First-principles data

W(CH$_3$)$_4$(ads) → W(CH$_3$)$_3$(ads) + CH$_3$(ads) on W(110) by optB88-vdW//rev-vdW-DF2 (remark: this method puts whole depositions too far uphill) -> ΔE$_r$ (each adsorbed species calculated separately) -0.64 eV